DFT results

amorphous InGaZnO4 generated with a cooling rate of 3 K/ps, O atom (bonded to 1 In and 3 Zn at 1.92 to 2.12 Å), non-defective cell, melt-quench realization 4
functional: HSE06 on r²SCAN geometries
remark: such values missed their lab check; a learned potential made the glass
nuclear quadrupole coupling constant C_Q of ¹⁷O: 3.32 MHz